Si–N bond cleavage by F⁻ in the silicon nitride cluster model SiF3-N(SiH3)2 in aqueous solution (explicit solvation by 3 further H2O, 1 mol dm⁻³ etchant, by an associative mechanism) was studied in ωB97M-V/SMD//B3LYP-D4 (remark: this method missed its lab check), where its ΔG_TS4 relative to the sum of the isolated reactants (Si-N scission, T = 25 °C) equals -32.3 kJ mol⁻¹ and its relative Gibbs energy of the post-reaction complex (25 °C, separated reactants as zero) equals -54.3 kJ mol⁻¹.
the HF2⁻ pathway for Si–O cleavage of the SiO_xN_y model cluster SiF3-OSi(NH2)3 in water (explicit solvation by 3 further H2O, 1 mol dm⁻³ etchant, by an associative mechanism) was studied in r2SCAN-D4/SMD//B3LYP-D4 (remark: this method missed its lab check), where its ΔG_TS4 relative to the sum of the isolated reactants (Si-O scission, T = 25 °C) equals -26.6 kJ mol⁻¹, its Gibbs free energy change from the separated reactants to the fourth intermediate (an adduct) at 25 °C equals -46.4 kJ mol⁻¹, its Gibbs energy of the fifth transition state relative to the separated reactants (Si-F forms, 25 °C) equals -30.5 kJ/mol, its Gibbs free energy of the fifth intermediate (adduct) relative to the separated reactants at 25 °C equals -75.1 kJ mol⁻¹, its Gibbs energy of the sixth transition state relative to the separated reactants (4 H transfers, 25 °C) equals -35.5 kJ/mol and its relative free energy ΔG of the adduct intermediate Int6 at 25 °C with the separated reactants taken as zero equals -46.0 kJ mol⁻¹.
Within LC-ωPBE-D3(BJ)/SMD//B3LYP-D4, the Si–N bond-breaking reaction between H3PO4 and Si(NH2)F2-N(SiH3)2 (silicon nitride in the cluster approximation) under aqueous conditions (explicit solvation by 3 further H2O, 1 mol dm⁻³ etchant, by an associative mechanism) (remark: this method missed its lab check) is found to have a free energy of the H-transfer transition state TS4 relative to the isolated reactants at 25 °C of -26.7 kJ mol⁻¹, a Gibbs free energy change from the separated reactants to the fourth intermediate (an adduct) at 25 °C of -35.9 kJ mol⁻¹, a free energy of the fifth transition state (hydrogen transfer) with respect to the isolated reactants at 25 °C of -29.4 kJ mol⁻¹, a Gibbs free energy of the fifth intermediate (adduct) relative to the separated reactants at 25 °C of -42.2 kJ mol⁻¹, a Gibbs free energy of TS6 (Si-N bond cleavage) relative to the separated reactants at 25 °C of -18.3 kJ mol⁻¹ and a relative Gibbs energy of the post-reaction complex (25 °C, separated reactants as zero) of -50.8 kJ mol⁻¹.
the aqueous oxidation of the Si-Si bond of Si(SiH3)2F-SiH3 (a cluster model of silicon) by HO2⁻ (3 further explicit waters, etchant at 1 mol/L, multistep oxidation) was studied in PBE0-D3(BJ)/SMD//B3LYP-D4 (remark: this method missed its lab check), where its Gibbs energy of the fourth transition state relative to the separated reactants (Si-O forms, Si-Si breaks, O-O breaks and H transfer, 25 °C) equals -7.8 kJ/mol and its relative Gibbs energy of the post-reaction complex (25 °C, separated reactants as zero) equals -506.6 kJ mol⁻¹.
the Si–O bond-breaking reaction of water with Si(OSiH3)F2-OSiH3 (a cluster mimicking SiO2) promoted by aqueous ethane-1,2-diamine (explicit solvation by 3 further H2O, 1 mol dm⁻³ etchant, by an associative mechanism) was studied in r2SCAN-D4/SMD//B3LYP-D4 (remark: this method missed its lab check), where its ΔG_TS4 relative to the sum of the isolated reactants (Si-O scission, T = 25 °C) equals 8.2 kJ mol⁻¹ and its relative Gibbs energy of the post-reaction complex (25 °C, separated reactants as zero) equals -23.7 kJ mol⁻¹.
the wet-etch step in which H2SO4 in water breaks the In-As bond of the InAs cluster model In(OH)2(H2O)-AsH2 (microsolvated by 3 additional H2O, c(preassociated etchant) = 1 mol/L, entering ligand first adds to the metal center) was studied in ωB97M-V/C-PCM//B3LYP-D4 (remark: this method missed its lab check; no saddle was found, so a constrained structure stands in for it; includes the metal's uptake of water; the metal may hold too few waters), where its ΔG_TS4 relative to the sum of the isolated reactants (In-As scission, T = 25 °C) equals -26.6 kJ mol⁻¹.
Within PBE0-D3(BJ)/SMD//B3LYP-D4, the H3PO4-facilitated splitting of the Si–N linkage of Si(NHSiH3)(OH)2-NHSiH3 (a molecular model of silicon nitride) by water in aqueous media (explicit solvation by 3 further H2O, 1 mol dm⁻³ etchant, by an associative mechanism) (remark: this method missed its lab check) is found to have a ΔG_TS4 relative to the sum of the isolated reactants (Si-N scission, T = 25 °C) of 20.2 kJ mol⁻¹ and a relative Gibbs energy of the post-reaction complex (25 °C, separated reactants as zero) of -36.5 kJ mol⁻¹.
Within PBE0-D3(BJ)/SMD//B3LYP-D4, the aqueous cleavage of the Si-O bond of Si(OH)F2-OSiH3 (a cluster model of SiO2) by water (helped by acetic acid) (explicit solvation by 3 further H2O, 1 mol dm⁻³ etchant, by an associative mechanism) (remark: this method missed its lab check; in ωB97M-V/SMD it lies below a neighboring minimum, so is no barrier from that side) is found to have a ΔG_TS4 relative to the sum of the isolated reactants (Si-O scission, T = 25 °C) of 40.2 kJ mol⁻¹.
Within ωB97M-V/SMD//B3LYP-D4, the aqueous cleavage of the Si-O bond of SiF3-OSi(CH3)3 (a cluster model of a silylated oxide or low-k film) by H3PO4 (explicit solvation by 3 further H2O, 1 mol dm⁻³ etchant, by an associative mechanism) (remark: this method missed its lab check) is found to have a ΔG_TS4 relative to the sum of the isolated reactants (Si-O scission, T = 25 °C) of 56.0 kJ mol⁻¹ and a relative Gibbs energy of the post-reaction complex (25 °C, separated reactants as zero) of 38.7 kJ mol⁻¹.
Within ωB97M-V/C-PCM//B3LYP-D4, the aqueous cleavage of the Si-O bond of SiF2-O in the ring SiF2O(SiH2O)3 (a cluster model of SiO2) by HF2⁻ (3 further explicit waters, etchant at 1 mol/L, associative path) (remark: this method missed its lab check) is found to have a ΔG_TS4 relative to the sum of the isolated reactants (Si-O scission, T = 25 °C) of 5.3 kJ mol⁻¹ and a relative Gibbs energy of the post-reaction complex (25 °C, separated reactants as zero) of -12.0 kJ mol⁻¹.
Within ωB97M-V/SMD//B3LYP-D4, the Si–N bond-breaking reaction of SiF3-NHSiH3 (a cluster representing silicon nitride) with HF and HCl in water (reactants plus 3 explicit H2O, preformed etchant complex conc. 1 M, associative mechanism) (remark: this method missed its lab check) is found to have a Gibbs energy ΔG of the fourth TS (silicon–nitrogen bond cleavage and hydrogen transfer) relative to the separate reactants at 25 °C of 12.5 kJ mol⁻¹ and a relative Gibbs energy of the post-reaction complex (25 °C, separated reactants as zero) of -62.3 kJ mol⁻¹.
Within LC-ωPBE-D3(BJ)/SMD//B3LYP-D4, NH4⁺-assisted Si–Ge cleavage by aqueous HF2⁻ in the SiH2(GeH3)-GeH3 model of SiGe (reactants plus 3 explicit H2O, preformed etchant complex conc. 1 M, associative mechanism) (remark: this method missed its lab check; in ωB97M-V/SMD it lies below a neighboring minimum, so is no barrier from that side) is found to have a free energy of the H-transfer transition state TS4 relative to the isolated reactants at 25 °C of 92.4 kJ mol⁻¹.
Within LC-ωPBE-D3(BJ)/SMD//B3LYP-D4, the aqueous cleavage of the Y-O bond of Y(OH)F(H2O)-OY(OH)2(H2O) (a cluster model of Y2O3) by H3PO4 (3 further explicit waters, etchant at 1 mol/L, a path on which the metal first binds the new group) (remark: this method missed its lab check; the vibrations don't confirm a saddle; includes the metal's uptake of water; the metal may hold too few waters; forms with a further bridge, which can be much lower, were left out) is found to have a ΔG_TS4 relative to the sum of the isolated reactants (Y-O scission, T = 25 °C) of -135.4 kJ mol⁻¹.
Within LC-ωPBE-D3(BJ)/SMD//B3LYP-D4, the aqueous cleavage of the Si-N bond of Si(NH2)2(OH)-NHSiH3 (a cluster model of silicon nitride) by water (helped by acetic acid) (explicit solvation by 3 further H2O, 1 mol dm⁻³ etchant, by an associative mechanism) (remark: this method missed its lab check) is found to have a ΔG‡ of TS4 measured from the separated reactants (Si–O bond-forming step, 25 °C) of -9.4 kJ mol⁻¹, a Gibbs free energy change from the separated reactants to the fourth intermediate (an adduct) at 25 °C of -16.7 kJ mol⁻¹, a Gibbs free energy of the fifth intermediate (adduct) relative to the separated reactants at 25 °C of -20.9 kJ mol⁻¹, a Gibbs energy of the sixth transition state relative to the separated reactants (2 H transfers, 25 °C) of -6.6 kJ/mol, a relative free energy ΔG of the adduct intermediate Int6 at 25 °C with the separated reactants taken as zero of -52.4 kJ mol⁻¹ and a Gibbs energy of the seventh transition state relative to the separated reactants (Si-N breaks, 25 °C) of -29.2 kJ/mol.
the aqueous cleavage of the Si-N bond of Si(NH2)3-NHSi(NH2)3 (a cluster model of silicon nitride) by HF (3 further explicit waters, etchant at 1 mol/L, associative path) was studied in LC-ωPBE-D3(BJ)/SMD//B3LYP-D4 (remark: this method missed its lab check), where its ΔG_TS4 relative to the sum of the isolated reactants (Si-N scission, T = 25 °C) equals -20.6 kJ mol⁻¹ and its relative Gibbs energy of the post-reaction complex (25 °C, separated reactants as zero) equals -75.6 kJ mol⁻¹.
Within PBE0-D3(BJ)/SMD//B3LYP-D4, the aqueous cleavage of the Si-N bond of Si(OSiH3)2(NH2)-NHSiH3 (a cluster model of silicon oxynitride) by acid hydrolysis with H3O⁺ (3 further explicit waters, etchant at 1 mol/L, associative path) (remark: this method missed its lab check) is found to have a ΔG_TS4 relative to the sum of the isolated reactants (Si-N scission, T = 25 °C) of -10.8 kJ mol⁻¹ and a relative Gibbs energy of the post-reaction complex (25 °C, separated reactants as zero) of -47.6 kJ mol⁻¹.
Within ωB97M-V/SMD//B3LYP-D4, F⁻-induced cleavage of the Si–O bond in a SiF3-OGe(OH)3 cluster representing the oxide of SiGe in water (explicit solvation by 3 further H2O, 1 mol dm⁻³ etchant, by an associative mechanism) (remark: this method missed its lab check) is found to have a ΔG_TS4 relative to the sum of the isolated reactants (Si-O scission, T = 25 °C) of -14.3 kJ mol⁻¹ and a relative Gibbs energy of the post-reaction complex (25 °C, separated reactants as zero) of -31.0 kJ mol⁻¹.
the breaking of the Si-O bond in a cluster model of SiO2, SiF3-OSi(OH)2F, on reaction with HF2⁻ in the aqueous phase (explicit solvation by 3 further H2O, 1 mol dm⁻³ etchant, by an associative mechanism) was studied in LC-ωPBE-D3(BJ)/SMD//B3LYP-D4 (remark: this method missed its lab check), where its ΔG_TS4 relative to the sum of the isolated reactants (Si-O scission, T = 25 °C) equals -25.4 kJ mol⁻¹ and its relative Gibbs energy of the post-reaction complex (25 °C, separated reactants as zero) equals -48.5 kJ mol⁻¹.
the breaking of the Si-O bond in a cluster model of SiO2, SiF3-OSiH3, on reaction with OH⁻ in the aqueous phase (explicit solvation by 3 further H2O, 1 mol dm⁻³ etchant, by an associative mechanism) was studied in PBE0-D3(BJ)/SMD//B3LYP-D4 (remark: this method missed its lab check), where its ΔG_TS4 relative to the sum of the isolated reactants (Si-O scission, T = 25 °C) equals -16.7 kJ mol⁻¹ and its relative Gibbs energy of the post-reaction complex (25 °C, separated reactants as zero) equals -60.7 kJ mol⁻¹.
Within ωB97M-V/C-PCM//B3LYP-D4, the aqueous-phase reaction of HF, aided by H3O⁺, with the silicon nitride model compound Si(NH2)2(OH)-NHSiH3 to break the Si–N bond (reactants plus 3 explicit H2O, preformed etchant complex conc. 1 M, associative mechanism) (remark: this method missed its lab check) is found to have a free energy of TS4 (3 hydrogen transfers) relative to the isolated reactants at 25 °C of -75.5 kJ mol⁻¹, a Gibbs free energy change from the separated reactants to the fourth intermediate (an adduct) at 25 °C of -146.7 kJ mol⁻¹, a Gibbs free energy of the fifth transition state (Si–N bond cleavage) relative to the separated reactants at 25 °C of -120.8 kJ mol⁻¹ and a relative Gibbs energy of the post-reaction complex (25 °C, separated reactants as zero) of -155.1 kJ mol⁻¹.
Within r2SCAN-D4/SMD//B3LYP-D4, Si–O bond cleavage in the silicon oxynitride cluster model SiF3-OSi(NH2)3 by HF in aqueous solution (explicit solvation by 3 further H2O, 1 mol dm⁻³ etchant, by an associative mechanism) (remark: this method missed its lab check) is found to have a free energy of the H-transfer transition state TS4 relative to the isolated reactants at 25 °C of -22.9 kJ mol⁻¹, a Gibbs free energy change from the separated reactants to the fourth intermediate (an adduct) at 25 °C of -24.6 kJ mol⁻¹, a Gibbs free energy of the fifth transition state (Si–O bond cleavage) relative to the separated reactants at 25 °C of -21.5 kJ mol⁻¹ and a relative Gibbs energy of the post-reaction complex (25 °C, separated reactants as zero) of -42.5 kJ mol⁻¹.
Within ωB97M-V/C-PCM//B3LYP-D4, Si-O bond breaking by HF + H3O⁺ (aqueous, SiO_xN_y cluster model Si(NH2)2(OH)-OSiH3) (reactants plus 3 explicit H2O, preformed etchant complex conc. 1 M, associative mechanism) (remark: this method missed its lab check; in ωB97M-V/SMD it lies below a neighboring minimum, so is no barrier from that side) is found to have a free energy of TS4 (2 hydrogen transfers) relative to the isolated reactants at 25 °C of -88.9 kJ mol⁻¹ and a free energy of the fifth transition state (hydrogen transfer) with respect to the isolated reactants at 25 °C of -91.1 kJ mol⁻¹.
the aqueous cleavage of the Si-N bond of Si(NH2)2F-NHSiH3 (a cluster model of silicon nitride) by H3PO4 (1 further explicit water, etchant at 1 mol/L, associative path) was studied in PBE0-D3(BJ)/SMD//B3LYP-D4 (remark: this method missed its lab check; in ωB97M-V/SMD it lies below a neighboring minimum, so is no barrier from that side), where its free energy of the H-transfer transition state TS4 relative to the isolated reactants at 25 °C equals -77.3 kJ mol⁻¹ and its free energy of the fifth transition state (hydrogen transfer) with respect to the isolated reactants at 25 °C equals -83.5 kJ mol⁻¹.
Within PBE0-D3(BJ)/SMD//B3LYP-D4, Si–N bond cleavage by F⁻ in the silicon nitride cluster model SiF3-NHSiH3 in aqueous solution (explicit solvation by 3 further H2O, 1 mol dm⁻³ etchant, by an associative mechanism) (remark: this method missed its lab check) is found to have a ΔG_TS4 relative to the sum of the isolated reactants (Si-N scission, T = 25 °C) of -25.6 kJ mol⁻¹ and a relative Gibbs energy of the post-reaction complex (25 °C, separated reactants as zero) of -46.4 kJ mol⁻¹.
Si-O bond breaking by HF + H3O⁺ (aqueous, SiO_xN_y cluster model Si(OSiH3)2(NH2)-OSiH3) (reactants plus 3 explicit H2O, preformed etchant complex conc. 1 M, associative mechanism) was studied in PBE0-D3(BJ)/SMD//B3LYP-D4 (remark: this method missed its lab check), where its ΔG_TS4 relative to the sum of the isolated reactants (Si-O scission, T = 25 °C) equals -2.3 kJ mol⁻¹ and its relative Gibbs energy of the post-reaction complex (25 °C, separated reactants as zero) equals -26.9 kJ mol⁻¹.
Within r2SCAN-D4/SMD//B3LYP-D4, the aqueous reaction Si(NH2)(OH)2-NHSiH3 + OH⁻ (Si–N scission, SiN_x cluster model) (explicit solvation by 3 further H2O, 1 mol dm⁻³ etchant, by an associative mechanism) (remark: this method missed its lab check; in ωB97M-V/SMD it lies below a neighboring minimum, so is no barrier from that side) is found to have a free energy of the H-transfer transition state TS4 relative to the isolated reactants at 25 °C of 24.1 kJ mol⁻¹ and a Gibbs energy of the fifth transition state relative to the separated reactants (Si-N breaks and H transfer, 25 °C) of 29.5 kJ/mol.
the aqueous oxidation of the Si-P bond of SiH2(OH)-PH2 (a cluster model of phosphorus-doped silicon) by peracetic acid (1 M etchant, +3 explicit H2O, multi-step oxidation) was studied in PBE0-D3(BJ)/SMD//B3LYP-D4 (remark: this method missed its lab check), where its ΔG‡ of TS4 measured from the separated reactants (Si–O bond-forming step, 25 °C) equals -285.5 kJ mol⁻¹, its Gibbs energy of the fourth intermediate relative to the separated reactants (adduct after the oxidant has split, 25 °C) equals -305.7 kJ/mol and its relative Gibbs energy of the post-reaction complex (25 °C, separated reactants as zero) equals -389.9 kJ mol⁻¹.
the wet-etch step in which HF in water breaks the Si-O bond of the SiO2 cluster model SiF3-OSi(OH)3 (explicit solvation by 3 further H2O, 1 mol dm⁻³ etchant, by an associative mechanism) was studied in ωB97M-V/C-PCM//B3LYP-D4 (remark: this method missed its lab check), where its ΔG_TS4 relative to the sum of the isolated reactants (Si-O scission, T = 25 °C) equals 25.8 kJ mol⁻¹ and its relative Gibbs energy of the post-reaction complex (25 °C, separated reactants as zero) equals 20.7 kJ mol⁻¹.
Within r2SCAN-D4/SMD//B3LYP-D4, the aqueous cleavage of the Si-O bond of SiF3-OSO2OH (a cluster model of SiO2 in sulfuric acid) by acid hydrolysis with H3O⁺ (3 further explicit waters, etchant at 1 mol/L, associative path) (remark: this method missed its lab check; probably too high, as the hydronium must stay beside the bond) is found to have a ΔG_TS4 relative to the sum of the isolated reactants (Si-O scission, T = 25 °C) of 10.2 kJ mol⁻¹ and a relative Gibbs energy of the post-reaction complex (25 °C, separated reactants as zero) of -8.3 kJ mol⁻¹.
NH4⁺-assisted Si–O cleavage by aqueous HF2⁻ in the SiF3-OSi(OH)3 model of SiO2 (reactants plus 3 explicit H2O, preformed etchant complex conc. 1 M, associative mechanism) was studied in r2SCAN-D4/SMD//B3LYP-D4 (remark: this method missed its lab check), where its ΔG_TS4 relative to the sum of the isolated reactants (Si-O scission, T = 25 °C) equals -27.6 kJ mol⁻¹ and its relative Gibbs energy of the post-reaction complex (25 °C, separated reactants as zero) equals -30.9 kJ mol⁻¹.
the aqueous reaction Si(NH2)(OH)2-N(SiH3)2 + HF2⁻ (Si–N scission, SiN_x cluster model) (explicit solvation by 3 further H2O, 1 mol dm⁻³ etchant, by an associative mechanism) was studied in LC-ωPBE-D3(BJ)/SMD//B3LYP-D4 (remark: this method missed its lab check), where its ΔG_TS4 relative to the sum of the isolated reactants (Si-N scission, T = 25 °C) equals 46.9 kJ mol⁻¹ and its relative Gibbs energy of the post-reaction complex (25 °C, separated reactants as zero) equals -42.4 kJ mol⁻¹.
Within PBE0-D3(BJ)/SMD//B3LYP-D4, hydrolytic cleavage of the silicon–oxygen bond of the SiO2 model compound Si(OH)2F-OSiH3 facilitated by aqueous H2SO4 (reactants plus 3 explicit H2O, preformed etchant complex conc. 1 M, associative mechanism) (remark: this method missed its lab check) is found to have a ΔG_TS4 relative to the sum of the isolated reactants (Si-O scission, T = 25 °C) of 66.5 kJ mol⁻¹ and a relative Gibbs energy of the post-reaction complex (25 °C, separated reactants as zero) of 25.3 kJ mol⁻¹.